Simulation summary

formula, space group, case, functional, minimum distance between the two hafnium atoms [Å]
trigonal Zr7HfS4, P-3m1, intermediate defect pair, DFT (r2SCAN), 4.654